First-principles data

rutile SnO2 (P42/mnm), Fe on Sn's site, charge 0, spin 2, about D2h symmetry, nucleus: Sn with 6 O at 2.05 to 2.12 Å, 3.7 Å from the atom with the most spin, mean of 4 alike | HSE06 (remark: the isotropic part lacks core polarization) | A(¹¹⁹Sn) principal value (smallest in magnitude): -25.7 MHz | ¹¹⁹Sn HFC tensor principal value (second largest in magnitude): -26.0 MHz | largest-magnitude principal value of the ¹¹⁹Sn hyperfine tensor: -28.4 MHz